First-principles data

We ran rVV10 on CO2 (space group Pbcn) and found that its conduction-band effective mass is 0.71 m₀.

We ran DFT-r2SCAN on BaTa2S6 (space group C2/m) (+2% biaxial strain in the (100) plane, other dimensions held) and found that its conduction-band effective mass is 0.87 m₀.

We ran DFT-r2SCAN on MgBe3Se4 (space group P-43m) (+1.5% biaxial strain in the (001) plane) and found that its conduction-band effective mass is 0.42 m₀.

We ran DFT-PBEsol on Mg1 Se2 Te3 Zn4 (space group R3m) and found that its conduction-band effective mass is 0.10 m₀.